Within ωB97M-V//r2SCAN+rVV10, ClF3 adsorbed on the α-cristobalite SiO2 (101) surface with 2.4 OSiMe3 nm⁻² and 2.4 OH nm⁻² (0.61 intact molecules per nm²) (remark: not checked against measurements; distant slab atoms move, so it may depend on the cell's size; one of several forms of this termination; at best metastable, as a reacted form is lower in r2SCAN+rVV10) is found to have an adsorption energy E_ads (negative = exothermic) of -0.60 eV.

Within HSE06 on r2SCAN geometries, a Zn atom (bonded to 4 O; 3.99 Å from the defect) at interstitial H (charge -1; as H on metal; nearest metals In at 1.8 Å, In at 2.5 Å, In at 2.9 Å, In at 3.2 Å and Zn at 3.3 Å) in amorphous indium gallium zinc oxide with an atomic ratio of In:Ga:Zn = 2:1:3 (remark: such values missed their lab check; a learned potential made the glass; usually not the lowest form at this charge) is found to have a ⁶⁷Zn quadrupolar coupling constant C_Q of 25.2 MHz.

The reaction O-H* + Si(nPr)(OMe)3 → O-Si(nPr)(OMe)2* + MeOH (Si(nPr)(OMe)3 = trimethoxy(propyl)silane) on hydroxylated (-111) surface of monoclinic ZrO2, with 4.5 bridging OH groups per nm² (surface cell area 1.33 nm²) was studied in r2SCAN+rVV10 (remark: not checked against measurements), where its ΔE_rxn (separated reactants → adsorbed products) equals -2.02 eV, its E(separated products) − E(separated reactants) equals -1.12 eV and its energy of desorption of the volatile product equals 0.90 eV.

perovskite-type SrTiO3 ((111)-oriented film under +1% biaxial strain, space group Cc) was studied in HSE06 on r2SCAN+rVV10 geometries (remark: not checked against measurements), where its theoretical VBM–CBM gap equals 3.54 eV.